DFT results

- HfTaS2Se2 [P-3m1], Te substituting for Se, 1 in 8: HSE06+D3(BJ) electronic DOS in a window of about ±0.4 eV centered on the Fermi energy 0.273 states/eV per atom
- AlCu3Ti4 [#99], Mo_Ti (site 2 of 4), 1-in-16 replacement: r²SCAN electronic DOS in a window of about ±0.4 eV centered on the Fermi energy 0.585 states/eV per atom
- Al4Ti8C3N [#10]: r²SCAN electronic DOS in a window of about ±0.4 eV centered on the Fermi energy 0.380 states/eV per atom
- MoHf2N3 [#187], O_N (site 3 of 3), 1-in-24 replacement: MVS electronic DOS in a window of about ±0.4 eV centered on the Fermi energy 0.504 states/eV per atom
- B2 InPd, Be_Pd, 1-in-16 replacement: TM electronic DOS in a window of about ±0.4 eV centered on the Fermi energy 0.332 states/eV per atom
- AlAgNiTa [#216]: MS2 electronic DOS in a window of about ±0.4 eV centered on the Fermi energy 0.491 states/eV per atom
- Y2Pd5Cu5 [Pmmm], Cd substituting for Pd (next to 4 Cu, 5 Pd and 3 Y), 1 in 10: GGA-PBEsol electronic DOS in a window of about ±0.4 eV centered on the Fermi energy 0.383 states/eV per atom
- Ta5Nb3C8 [P4/mmm], Pb substituting for Ta (site 2 of 2), 1 in 10: AM05 electronic DOS in a window of about ±0.4 eV centered on the Fermi energy 0.338 states/eV per atom
- AlFe4Hf [#216], W_Hf, 1-in-4 replacement: DFT-LDA electronic DOS in a window of about ±0.4 eV centered on the Fermi energy 0.944 states/eV per atom, spin polarization ratio near the Fermi energy -5.81 %, net magnetic moment of the simulation cell (spin only) 23.85 μB, largest on-site spin moment 1.659 μB
- Mo13Nb3 [#38]: MS-B86bl electronic DOS in a window of about ±0.4 eV centered on the Fermi energy 0.536 states/eV per atom
- AlZnMg6 [#12], Zn_i^0, 32-atom simulation cell: mBEEF electronic DOS in a window of about ±0.4 eV centered on the Fermi energy 0.368 states/eV per atom
- ZnNiPtTi [#119]: GGA-PBEsol electronic DOS in a window of about ±0.4 eV centered on the Fermi energy 0.670 states/eV per atom
- AuNi2Sc [#123], Sc_Au^0, 32-atom simulation cell: vdW-DF3-opt1 electronic DOS in a window of about ±0.4 eV centered on the Fermi energy 0.357 states/eV per atom
- Ir6MnTi5 [#71], Mn_Ir^0 (13-fold site), 24-atom simulation cell: HISS electronic DOS in a window of about ±0.4 eV centered on the Fermi energy 0.281 states/eV per atom, spin polarization ratio near the Fermi energy 2.61 %, net magnetic moment of the simulation cell (spin only) 6.325 μB, largest on-site spin moment 4.181 μB
- Heusler NbCo2Al [Fm-3m], neutral Co-on-Nb antisite, 32-atom cell: r²SCAN electronic DOS in a window of about ±0.4 eV centered on the Fermi energy 0.322 states/eV per atom, net magnetic moment of the simulation cell (spin only) 19.96 μB, largest on-site spin moment 2.281 μB
- Ni12Ca2P7 [#174], Mg_Ca (15-fold site), 1-in-4 replacement: HSE electronic DOS in a window of about ±0.4 eV centered on the Fermi energy 0.384 states/eV per atom
- CuAu [#51], Ga_Au, 1-in-16 replacement: r²SCAN electronic DOS in a window of about ±0.4 eV centered on the Fermi energy 0.283 states/eV per atom
- Ti2WNi [Fm-3m], neutral Ti-on-Ni antisite, 32-atom cell: HSE electronic DOS in a window of about ±0.4 eV centered on the Fermi energy 0.477 states/eV per atom
- SnCuAu2Te4 [#121]: WC electronic DOS in a window of about ±0.4 eV centered on the Fermi energy 0.412 states/eV per atom
- MoNbN2 [#194]: DFT-LDA electronic DOS in a window of about ±0.4 eV centered on the Fermi energy 0.296 states/eV per atom
- ZnRh2Hf [#225]: GGA-PBEsol electronic DOS in a window of about ±0.4 eV centered on the Fermi energy 0.262 states/eV per atom
- ZnPd5Nb [#123], V_Pd^0 (11-fold site), 28-atom simulation cell: r2SCAN-L electronic DOS in a window of about ±0.4 eV centered on the Fermi energy 0.275 states/eV per atom
- Al3Rh2Hf3 [#189], In_Al, 1-in-9 replacement: r²SCAN electronic DOS in a window of about ±0.4 eV centered on the Fermi energy 0.450 states/eV per atom
- Nb5Ti5Si6 [#38], Ta_Nb (next to 6 Nb, 5 Si and 4 Ti), 1-in-10 replacement: r²SCAN electronic DOS in a window of about ±0.4 eV centered on the Fermi energy 0.736 states/eV per atom